First-principles data

We ran DFT-PBEsol on Sc3Fe2RuSi3 (Amm2) (-3.6% biaxial strain in the (001) plane, other dimensions held) and found that its mean distance to the nearest neighbour is 2.417 Å, its shortest distance from Sc to its first shell of neighbours is 2.559 Å and its longest distance from Sc to its first shell of neighbours is 2.905 Å.

We ran hybrid DFT (HSE06) on TlLuTe₂ (P6₃/mmc, #194) (on the lattice of CsLuTe2) and found that its mean distance to the nearest neighbour is 3.266 Å and its mean distance from the Tl site to its 6 nearest neighbours is 3.738 Å.